crystal & space group & case & functional & result \\
\hline
Y$_{2}$RhCuAs$_{2}$ & #59 & (010) surface & r2SCAN & electron work function 2.29 eV \\
AgAlBe2S4 & I-4 & - & HSE06 & calculated bandgap 3.80 eV \\
AgAlSn$_{2}$S$_{4}$ & #14 & In-for-Sn substitution & r2SCAN+rVV10, against HSE06's band edges & donor CTL below the CB minimum 1.63 eV; acceptor ionisation energy (E$_{A}$ − E$_{V}$) 0.97 eV; depth of the deepest CTL from the closest band edge 0.97 eV \\
MnMoN$_{2}$ & #57 & (001) surface & r2SCAN & electron work function 3.66 eV \\
BaHfN$_{2}$ & #129 & (001) surface & PBEsol & surface formation energy 0.58 J/m² \\
Cd2Al3S6 & I-43m & - & r2SCAN+rVV10 & formation enthalpy -0.91 eV atom⁻¹ \\
Cu$_{3}$PO$_{4}$ & #164 & - & r2SCAN & formation enthalpy -1.26 eV atom⁻¹ \\
La$_{2}$NS & #166 & (10$\bar{1}$7) surface & r2SCAN & electron work function 2.21 eV \\
MgIn2N2 & R-3m & - & r2SCAN & formation enthalpy -0.35 eV atom⁻¹ \\
Sr3La3Sc3Ge2SiO18 & P3 & (11-20) surface & r2SCAN & surface formation energy 1.29 J/m² \\
Fe$_{4}$BeGeB$_{2}$ & #140 & - & r2SCAN & formation enthalpy -0.15 eV atom⁻¹ \\
Cr$_{3}$Ti$_{2}$WO$_{16}$ & #2 & - & r2SCAN+rVV10 & cell volume per atom 12.8 A^3/atom \\
Sc$_{2}$Te$_{3}$ & #166 & - & r2SCAN+rVV10 & shear modulus of elasticity 20 GPa; Young's modulus 48 GPa \\
AuAl & C2/m & (31-1) surface & r2SCAN & surface formation energy 0.90 J/m² \\
Ga(OH)$_{2}$Cl & #1 & - & r2SCAN & shear modulus of elasticity 22 GPa; Young's modulus 58 GPa \\
Li$_{8}$Ca$_{5}$MgSi$_{4}$N$_{12}$ & #12 & - & r2SCAN & energy relative to competing phases 33 meV/atom; cohesive energy 4.48 eV atom⁻¹ \\